HSE06 ΔSCF on r²SCAN+rVV10 geometries run on bare monoclinic HfO2(-111), surface Hf atom (bonded to 6 O, and to Cl of the adsorbate; 1.4 Å below the adsorbate-free surface's top heavy atom; one of 4 alike) beside intact adsorbed HfCl4, coverage 0.76 per nm² (remark: its lab check passed, but had no case like this; partly dissociated, with a bond stretched by over 18%; less sure for a transition metal in a compound) finished: Hf 4f7/2 binding energy shift relative to the substrate peak = 0.05 eV